| Compound | Space group | Case | Theory | Remark | Result |
|---|---|---|---|---|---|
| C15 TiCr₂ | - | Rh_Ti center, on 1 of 8 sublattice sites | PET-OMat-S (machine-learned potential) | - | substitution energy 0.00 eV |
| Pb4SnSe4Te | Cm | - | PBEsol | doubtful: it relaxed to a cell whose proportions differ from the given one's by over 8% | formation energy -0.49 eV/atom |